CGeSi4Sn2 in Pm, at 4.5 GPa
functional: r2SCAN
density of states within about 0.2 eV of the Fermi level: 0.083 states/eV per atom

CdTiO3 in Pnma, +1.6% uniaxial strain along [001]
functional: PBEsol
onset of strong absorption (10 per μm): 2.558 eV
reflectance at 589 nm: 27.01 %
refractive index at 589 nm: 3.164
extinction coefficient at 589 nm: 0.001
refractive index at 193 nm: 1.963
extinction coefficient at 193 nm: 1.238

Mg2SnY3 in P-3m1, on the lattice of Mg2Y3Al
functional: r2SCAN
bulk modulus: 59 GPa

AlAs6BGa4 in P3m1
functional: MS2
remark: doubtful: it includes the strain energy of another functional's geometry
energy of formation: -0.23 eV/atom

B4CoFe4Ni3 in Amm2
functional: r2SCAN
energy of formation: -0.23 eV/atom

CdCs4H2Sb2Zn in Pm, -1% uniaxial strain along [001]
functional: r2SCAN
volume: 37.4 Å³/atom

TiW2Al5 in P4/mmm
functional: PBEsol
reflectance at 589 nm: 57.01 %
refractive index at 589 nm: 4.327
extinction coefficient at 589 nm: 3.447
refractive index at 193 nm: 1.967
extinction coefficient at 193 nm: 3.028

CdCrPt2 in P4/mmm, on the lattice of CrPt2Ag
functional: LDA
density of states within about 0.4 eV of the Fermi level: 0.758 states/eV per atom
largest spin moment on one atom: 1.899 μB

Al2Fe2Y in I4/mmm, no spin
functional: PBEsol
lattice constant a: 4.036 Å
lattice constant c: 9.685 Å
density: 5.358 g/cm³
mean distance to the nearest neighbour: 2.411 Å

MnMoO4 (manganese molybdate) in C2/c, on the lattice of CuMoO4
functional: rVV10
net moment: 0.83 μB/atom

HfPtS6Ti in P3m1
functional: HSEsol
computed band gap: 0.88 eV

BF15O3Te3 in P6_3/m
functional: r²SCAN+D3(BJ)
mean electron mass: 1.13 m_e

CdHg3S4 in R3m, +2.4% uniaxial strain along [1-100], other dimensions held
functional: r2SCAN
mean distance to the nearest neighbour: 2.582 Å
shortest distance from Hg to its first shell of neighbours: 2.586 Å
longest distance from Hg to its first shell of neighbours: 2.595 Å

Hf3Ni4Zn2 in C2/m
functional: HSE06
density of states within about 0.2 eV of the Fermi level: 0.448 states/eV per atom

BrI in Cmcm, -3% biaxial strain in the (001) plane
functional: r²SCAN+D3(BJ)
computed smallest direct gap: 1.530 eV

Au3Ca2Ga4Ni in P-4m2, +1.2% biaxial strain in the (100) plane
functional: WC
density of states within about 0.2 eV of the Fermi level: 0.464 states/eV per atom